Computed values

We ran LAK on r²SCAN geometries on an O atom (bonded to 2 In and 2 Zn; 3.55 Å from the defect) at an O vacancy holding two H (charge +2; as one H on metal and a hydroxyl; the missing O was bonded to 3 In and 1 Zn; nearest metals In at 2.0 Å, In at 2.3 Å, In at 2.4 Å, Zn at 2.4 Å and Zn at 3.0 Å) in amorphous InGaZnO<sub>4</sub> (remark: such values missed their lab check; a learned potential made the glass) and found that its quadrupole coupling C_Q of ¹⁷O is 1.36 MHz.